DFT results

Crystal & Space group & Case & Theory & Remark & Result \\
\hline
La2Pt6Zn & P-3m1 & (0001) surface, 18.2 Å film & r²SCAN & - & DOS within ~0.2 eV of E$_F$ 0.269 states/eV per atom \\
orthorhombic MoUC$_2$ & Pnma & (0 0 1)-oriented surface, t$_{film}$ = 11.0 Å & r2SCAN+D3(BJ)-ATM & - & DOS within ~0.2 eV of E$_F$ 1.031 states/eV per atom \\
monoclinic SnInAu & Cm & substitutional Cd impurity at the In site (CdIn) (site 2 of 4), 1 in every 12 substituted & GGA-PBEsol & - & energy of substitution 0.1 eV \\
tetragonal VTi$_2$CN$_2$ & I4/mmm & (1 1 0)-oriented surface, t$_{film}$ = 8.3 Å & SevenNet-0 (machine-learned potential) & - & surface formation energy 1.2 J/m² \\
AlZn$_2$Mg$_2$ & - & slab cut parallel to the (100) plane, approximately 13 Å thick, indexed in the ordered unit cell, with Ca on the outermost Mg sites & r²SCAN & - & work function 2.8 eV \\
Ag2CdGeS4 & I-42m & (100) surface, 5.6 Å film & HSE12 & - & conduction band minimum below the vacuum level 4.2 eV \\
Y2Sc2GaN5 & R3m & neutral Y vacancy (site 2 of 2), 30-atom cell & DD-PBE0 & doubtful & total spin magnetic moment of the cell 1.001 Bohr magnetons \\
orthorhombic RbH$_3$O$_2$ & Cmc2$_1$ & substitutional Cs impurity at the Rb site (CsRb), 1 in every 6 substituted & GW (G0W0 from HSE06) & - & computed widest DOS gap near the Fermi level E$_F$ 7.377 eV; computed E$_{gap}$ (HOMO-LUMO) 7.377 eV \\
trigonal TiHf$_5$C$_2$N$_4$ & P$\bar{3}$m1 & neutral Hf monovacancy (VHf) (site 2 of 3), relative to the pure elements, supercell of 36 atoms & SG4 & doubtful: it includes the strain energy of another functional's geometry & E$_f$ 3.1 eV \\
triclinic Ge$_{10}$Si$_5$C & P1 & - & HSEsol & - & DOS within ~0.4 eV of E$_F$ 0.031 states/eV per atom \\
cubic Rh$_4$MgSe$_8$ & F$\bar{4}$3m & - & HSE & - & DOS within ~0.4 eV of E$_F$ 0.497 states/eV per atom \\
monoclinic Zr$_4$CaSr$_3$N$_8$ & C2/m & - & r²SCAN & - & theoretical density 5.668 g/cm³; average distance from each atom to its closest neighbor 2.336 Å; cell length a 9.688 Å; lattice constant b 9.690 Å; c 6.795 Å; conventional unit-cell parameter β 134.2 degrees \\
tetragonal Ga$_2$ZnZr & P4/mmm & - & optB88-vdW & - & DOS within ~0.4 eV of E$_F$ 0.262 states/eV per atom \\
tetragonal AuRhFe$_2$ & I4/mmm & (1 0 0)-oriented surface, t$_{film}$ = 7.6 Å & PET-OMat-S (machine-learned potential) & - & surface formation energy 1.9 J/m² \\
Co2NiCu5 & Pmm2 & neutral Cu-on-Co antisite (site 2 of 2), 32-atom cell & r²SCAN & - & DOS within ~0.4 eV of E$_F$ 0.618 states/eV per atom; spin polarization near the Fermi level -32.80 %; total spin magnetic moment of the cell 12.69 Bohr magnetons; largest local magnetic moment (spin contribution) 1.913 Bohr magnetons \\
tetragonal Zn$_4$YSr$_3$ & P4/mmm & neutral Zn monovacancy (VZn) (8-fold site), relative to the pure elements, supercell of 32 atoms & AM05 & doubtful: it includes the strain energy of another functional's geometry & E$_f$ 0.5 eV \\
rhombohedral Zr$_3$C$_2$ & R$\bar{3}$m & - & HISS & - & DOS within ~0.4 eV of E$_F$ 0.405 states/eV per atom \\
Sr2Sn2Bi & Cmmm & - & r²SCAN & - & formation energy from the elements -0.7 eV per atom \\
Ti2BN & Cmcm & (001) surface, 9.0 Å film & TASK & - & DOS within ~0.2 eV of E$_F$ 0.353 states/eV per atom \\
monoclinic Au$_2$Ca$_5$ & C2/c & (0 0 1)-oriented surface, t$_{film}$ = 11.4 Å & r2SCAN+D3(BJ)-ATM & - & work function 2.9 eV \\
cubic double perovskite TaAlSr$_2$O$_6$ & - & substitutional Cu impurity at the Ta site (CuTa), 1 in every 4 substituted & r²SCAN & - & energy of substitution 12.6 eV \\
Fe5Ni4Ir2Ga & P1 & - & HSE & doubtful: it includes the strain energy of another functional's geometry & formation energy from the elements -0.2 eV per atom \\
hexagonal CdBaOSe & P6$_3$mc & neutral native Cd interstitial ($\mathrm{Cd_{i}}$), relative to the pure elements, supercell of 32 atoms & GGA-PBEsol & - & E$_f$ 2.5 eV \\
Ti2Ru4PtAl3 & R3m & (11-20) surface, 6.4 Å film & r²SCAN & - & DOS within ~0.2 eV of E$_F$ 0.595 states/eV per atom \\